With r2SCAN meta-GGA, we obtain for Pd4CdO8 in R-3m a density of 6.152 g/cm³, a mean distance to the nearest neighbour of 2.060 Å, a lattice constant a of 6.168 Å, a lattice constant c of 16.37 Å and a mean distance from the Cd site to its 6 nearest neighbours of 2.356 Å. With r2SCAN+rVV10, we obtain for TaMo2Te6 in P-6m2 a density of 7.709 g/cm³, a mean distance to the nearest neighbour of 2.749 Å, a lattice constant a of 3.594 Å, a lattice constant c of 21.92 Å and a mean distance from the Ta site to its 6 nearest neighbours of 2.780 Å. Calculations on HfCu<sub>2</sub>MgTe<sub>4</sub> in I-42m with r2SCAN meta-GGA yield a density of 5.846 g/cm³, a mean distance to the nearest neighbour of 2.649 Å, a lattice constant a of 6.228 Å, a lattice constant c of 12.30 Å and a mean distance from the Hf site to its 4 nearest neighbours of 2.738 Å. With HSE06 hybrid DFT, we obtain for SnCdAg<sub>2</sub>STe<sub>3</sub> in Cm (Cm order with 50% unlike pairs) a density of 5.658 g/cm³, a mean distance to the nearest neighbour of 2.620 Å, a lattice constant a of 12.45 Å, a lattice constant b of 9.061 Å, a lattice constant c of 8.966 Å and a β of the conventional cell of 91.00 °. With r2SCAN meta-GGA, we obtain for NbHfF<sub>6</sub> in Fm-3m (remark: doubtful: a missing or small moment may come from starting with too little spin, or none) a density of 4.508 g/cm³, a mean distance to the nearest neighbour of 2.026 Å, a lattice constant a of 8.281 Å and a mean distance from the Nb site to its 6 nearest neighbours of 2.129 Å. Calculations on Hg<sub>2</sub>MgTe<sub>3</sub> in Imm2 with DFT (PBEsol) yield a density of 6.545 g/cm³, a mean distance to the nearest neighbour of 2.798 Å, a lattice constant a of 4.609 Å, a lattice constant b of 13.76 Å, a lattice constant c of 6.466 Å and a mean distance from the Hg site to its 4 nearest neighbours of 2.821 Å. With r2SCAN meta-GGA, we obtain for Cu2SnSiBr12 in P-1 a density of 4.160 g/cm³, a mean distance to the nearest neighbour of 2.413 Å, a lattice constant a of 7.424 Å, a lattice constant b of 7.647 Å, a lattice constant c of 9.479 Å and a mean distance from the Br site to its first shell of neighbours of 2.590 Å. With DFT (PBEsol), we obtain for AlCoFe in I4mm a density of 6.888 g/cm³, a mean distance to the nearest neighbour of 2.420 Å, a lattice constant a of 2.792 Å, a lattice constant c of 8.771 Å and a mean distance from the Al site to its 14 nearest neighbours of 2.629 Å. With HSE06 hybrid DFT, we obtain for AlGa<sub>2</sub>As<sub>3</sub> in Cmc2<sub>1</sub> (Cmc21 order with 44% unlike pairs) a density of 4.738 g/cm³, a mean distance to the nearest neighbour of 2.453 Å, a lattice constant a of 4.005 Å, a lattice constant b of 20.79 Å and a lattice constant c of 6.587 Å. With r2SCAN meta-GGA, we obtain for Al<sub>2</sub>NiPt in P4/mmm (P4/mmm order with 67% unlike pairs) a density of 9.682 g/cm³ and a mean distance to the nearest neighbour of 2.580 Å. Calculations on V<sub>2</sub>NbO<sub>6</sub> in P4<sub>2</sub>/mnm with r2SCAN meta-GGA yield a density of 5.088 g/cm³, a mean distance to the nearest neighbour of 1.946 Å, a lattice constant a of 4.600 Å, a lattice constant c of 8.970 Å and a mean distance from the V site to its 6 nearest neighbours of 1.961 Å. Calculations on RuLuCa<sub>2</sub>O<sub>6</sub> in P4/mmm with r2SCAN meta-GGA yield a density of 5.632 g/cm³, a mean distance to the nearest neighbour of 2.141 Å, a lattice constant a of 4.073 Å, a lattice constant c of 8.038 Å and a mean distance from the Ca site to its 12 nearest neighbours of 2.870 Å. Calculations on Re3Co in P63/mmc with r2SCAN meta-GGA yield a density of 18.98 g/cm³, a mean distance to the nearest neighbour of 2.659 Å, a lattice constant a of 5.375 Å, a lattice constant c of 4.319 Å and a mean distance from the Re site to its 12 nearest neighbours of 2.673 Å. Calculations on PoCl<sub>2</sub> in P4/mmm (started as Pmmm) with r2SCAN meta-GGA yield a density of 5.496 g/cm³, a mean distance to the nearest neighbour of 3.019 Å, a lattice constant a of 5.022 Å, a lattice constant c of 3.353 Å and a shortest distance from Po to another atom of 3.019 Å. Experimentally, PoCl2 (orthorhombic, Pmmm) has a density of 6.5 g/cm³ (calculated from X-ray cell). Calculations on Zn<sub>3</sub>Cr in I4/mmm (spins alternating (100) planes) with DFT (PBEsol) yield a density of 7.574 g/cm³ and a mean distance to the nearest neighbour of 2.624 Å. With DFT (PBEsol), we obtain for Co2Ag2GaSb in P-6m2 a density of 9.889 g/cm³, a mean distance to the nearest neighbour of 2.544 Å, a lattice constant a of 4.318 Å, a lattice constant c of 5.461 Å and a mean distance from the Ag site to its 14 nearest neighbours of 2.826 Å. Calculations on FeCo<sub>2</sub>B<sub>2</sub> in P4/mbm with DFT (PBEsol) yield a density of 7.921 g/cm³, a mean distance to the nearest neighbour of 2.008 Å, a lattice constant a of 5.275 Å, a lattice constant c of 2.943 Å and a mean distance from the Co site to its 6 nearest neighbours of 2.139 Å. Calculations on Ga<sub>2</sub>Y<sub>2</sub>Sc<sub>3</sub>N<sub>7</sub> in R3m with HSE06 hybrid DFT yield a density of 5.603 g/cm³, a mean distance to the nearest neighbour of 2.245 Å, a lattice constant a of 3.225 Å, a lattice constant c of 54.30 Å and a mean distance from the Y site to its 6 nearest neighbours of 2.354 Å. Calculations on Cs2TiF2Br2Cl2 in Fmmm with HSE06 hybrid DFT yield a density of 3.359 g/cm³, a mean distance to the nearest neighbour of 2.513 Å, a lattice constant b of 10.32 Å and a mean distance from the Ti site to its 2 nearest neighbours of 1.824 Å. Calculations on GaPd<sub>2</sub>Fe in P4/mmm with DFT (PBEsol) yield a density of 10.21 g/cm³, a mean distance to the nearest neighbour of 2.667 Å, a lattice constant a of 3.873 Å, a lattice constant c of 3.668 Å and a mean distance from the Pd site to its 12 nearest neighbours of 2.691 Å. With r2SCAN meta-GGA, we obtain for Pb<sub>2</sub>Ag<sub>2</sub>Sr in P4/nmm a density of 8.628 g/cm³, a mean distance to the nearest neighbour of 2.988 Å, a lattice constant a of 4.814 Å, a lattice constant c of 11.92 Å and a mean distance from the Pb site to its first shell of neighbours of 2.877 Å. With HSE06 hybrid DFT, we obtain for Li<sub>2</sub>Ba<sub>2</sub>AsBi in Pmma a density of 5.235 g/cm³ and a mean distance to the nearest neighbour of 2.970 Å. With r2SCAN meta-GGA, we obtain for Sn<sub>2</sub>Ag<sub>6</sub>Cu in P-62m a density of 9.457 g/cm³, a mean distance to the nearest neighbour of 2.757 Å, a lattice constant a of 7.977 Å, a lattice constant c of 3.021 Å and a mean distance from the Sn site to its 9 nearest neighbours of 2.980 Å. With DFT (PBEsol), we obtain for Zn<sub>3</sub>CoCa in Pm-3m a density of 5.271 g/cm³, a mean distance to the nearest neighbour of 2.453 Å, a lattice constant a of 4.530 Å and a mean distance from the Ca site to its 12 nearest neighbours of 3.203 Å.